Calculated properties

With r²SCAN+rVV10, we obtain for SbSe6Sn2 (C2/m, #12) a Sn 5s PDOS per atom integrated over occupied states of 1.3, an occupied Sn 5s band centre relative to EF of -7.99 eV, a Sn 5p PDOS per atom integrated over occupied states of 2.1, a Sb 5s PDOS per atom integrated over occupied states of 1.7, an occupied Sb 5s band centre relative to EF of -9.28 eV and a Sb 5p PDOS per atom integrated over occupied states of 2.5.